According to DFT-PBEsol, monoclinic ordered ZrGe0.5Si1.5 in C2 (keeping the Ti2GeSi3 lattice) has a density of electronic states g(E) within roughly 0.2 eV on either side of the Fermi level of 0.305 states/eV per atom.
According to DFT-r2SCAN, hexagonal NbSTe in P-6m2 has a density of electronic states g(E) within roughly 0.2 eV on either side of the Fermi level of 1.155 states/eV per atom.
At the DFT (LDA) level, orthorhombic NbMo3 in Cmmm (+2% strain along [010], no Poisson relaxation) shows a density of electronic states g(E) within roughly 0.2 eV on either side of the Fermi level of 0.523 states/eV per atom and a ⟨v_F⟩ of 6.986 10⁵ m/s.
According to WC, cubic AgCu2In in F-43m has a density of electronic states g(E) within roughly 0.2 eV on either side of the Fermi level of 0.266 states/eV per atom and a ⟨v_F⟩ of 12.88 10⁵ m/s.
At the rev-vdW-DF2 level, trigonal hafnium(IV) telluride in P-3m1 ((0001) biaxial strain, ε = +2%) shows a density of electronic states g(E) within roughly 0.2 eV on either side of the Fermi level of 0.185 states/eV per atom, a ⟨v_F⟩ of 3.507 10⁵ m/s, an elastic strain energy of 6.800 meV/atom and an average in-plane stress (σ_xx + σ_yy)/2 (tensile > 0) of 1.755 GPa.
In experiments on unstrained Ni3Fe (Pm-3m), the ordered moment is 3 μB (for Fe, ordered alloy, approximate value, neutron scattering). At the WC level, orthorhombic Ni3Fe in Pmmn ((001) biaxial strain, ε = +3%) shows a density of electronic states g(E) within roughly 0.2 eV on either side of the Fermi level of 0.967 states/eV per atom, a spin polarization near the Fermi level of -66.95 % and a max. atomic spin moment m_s of 2.921 μ_B.
At the DFT-PBEsol level, orthorhombic CoCu in Cmmm (under an applied pressure of 5 GPa) shows a density of electronic states g(E) within roughly 0.2 eV on either side of the Fermi level of 0.969 states/eV per atom, a ⟨v_F⟩ of 3.336 10⁵ m/s, a spin polarization near the Fermi level of -66.59 % and a max. atomic spin moment m_s of 1.665 μ_B.
At the DFT-r2SCAN level, monoclinic CaBAs in C2/m ((001) biaxial strain, ε = -3.6%) shows a density of electronic states g(E) within roughly 0.2 eV on either side of the Fermi level of 0.603 states/eV per atom, an elastic strain energy of 12.74 meV/atom and an average in-plane stress (σ_xx + σ_yy)/2 (tensile > 0) of -2.835 GPa.
At the DFT-PBE level, rhombohedral ordered Sn0.375Si0.625 in R3m ((0001) biaxial strain, ε = +2%) (remark: doubtful) shows a density of electronic states g(E) within roughly 0.2 eV on either side of the Fermi level of 0.033 states/eV per atom.
According to SCAN, trigonal GaInAsN in P3m1 has a density of electronic states g(E) within roughly 0.2 eV on either side of the Fermi level of 0.301 states/eV per atom and a ⟨v_F⟩ of 4.682 10⁵ m/s.
At the DFT (LDA) level, tetragonal BaMn2SnO6 in P4/mmm (under an applied pressure of 3 GPa) shows a density of electronic states g(E) within roughly 0.2 eV on either side of the Fermi level of 0.265 states/eV per atom, a spin polarization near the Fermi level of 44.85 % and a max. atomic spin moment m_s of 2.724 μ_B.
According to DFT (LDA), tetragonal BaSrSbCl in P4/mmm (keeping the BaSrAsCl lattice) has a density of electronic states g(E) within roughly 0.2 eV on either side of the Fermi level of 0.147 states/eV per atom.
According to DFT-r2SCAN, orthorhombic Ti2TaPd3Ge3 in Amm2 ((100) biaxial strain, ε = +3%) has a density of electronic states g(E) within roughly 0.2 eV on either side of the Fermi level of 0.529 states/eV per atom, an elastic strain energy of 18.40 meV/atom and an average in-plane stress (σ_xx + σ_yy)/2 (tensile > 0) of 5.572 GPa.
According to DFT-PBEsol, B11 TiCu (under an applied pressure of 3 GPa) has a density of electronic states g(E) within roughly 0.2 eV on either side of the Fermi level of 0.589 states/eV per atom and a ⟨v_F⟩ of 4.011 10⁵ m/s.
According to DFT (LDA), CaGa2Si2 in P4mm (remark: doubtful: the k-mesh, or the interpolation on it, may be too coarse) has a density of electronic states g(E) within roughly 0.2 eV on either side of the Fermi level of 0.136 states/eV per atom.
According to DFT-PBE, tetragonal Sr2SnNbO6 in P4/mmm has a density of electronic states g(E) within roughly 0.2 eV on either side of the Fermi level of 0.302 states/eV per atom.
According to LDA (VWN), orthorhombic NiCdBi8 in C222 has a density of electronic states g(E) within roughly 0.2 eV on either side of the Fermi level of 0.549 states/eV per atom.
According to DFT-PBEsol, WSnC2 in P3m1 has a density of electronic states g(E) within roughly 0.2 eV on either side of the Fermi level of 0.256 states/eV per atom and a ⟨v_F⟩ of 5.177 10⁵ m/s.
At the DFT (LDA) level, HfTiWN3 in P3m1 shows a density of electronic states g(E) within roughly 0.2 eV on either side of the Fermi level of 0.437 states/eV per atom.
At the DFT-PBE level, hexagonal TiCoSi in P-62m ((11-20) biaxial strain, ε = -3.6%) shows a density of electronic states g(E) within roughly 0.2 eV on either side of the Fermi level of 0.854 states/eV per atom and an average in-plane stress (σ_xx + σ_yy)/2 (tensile > 0) of -13.42 GPa.
At the DFT (LDA) level, trigonal AgNiSb2 in P-3m1 shows a density of electronic states g(E) within roughly 0.2 eV on either side of the Fermi level of 0.379 states/eV per atom and a ⟨v_F⟩ of 7.077 10⁵ m/s.
According to DFT-r2SCAN, Ti3InC in Pm-3m (on the lattice of Sc3InC) has a density of electronic states g(E) within roughly 0.2 eV on either side of the Fermi level of 0.823 states/eV per atom.
At the DFT-PBEsol level, AuNbP2 in R-3m shows a density of electronic states g(E) within roughly 0.2 eV on either side of the Fermi level of 0.416 states/eV per atom and a ⟨v_F⟩ of 3.682 10⁵ m/s.
According to DFT-r2SCAN, trigonal CoCuSbP in P3m1 has a density of electronic states g(E) within roughly 0.2 eV on either side of the Fermi level of 0.486 states/eV per atom and a ⟨v_F⟩ of 5.330 10⁵ m/s.